First-principles data

Crystal, Space group, Theory, V/N [Å^3/atom]
HfZrO4, P21/c, DFT-r2SCAN, 11.7
Pt6InSn, Fm-3m, DFT-r2SCAN, 16.2